First-principles data

| Crystal | Symmetry | Functional | Mean distance from the Mo site to its 14 nearest neighbours [Å] |
|---|---|---|---|
| Mo5W | C2/m | GGA-PBEsol | 2.894 |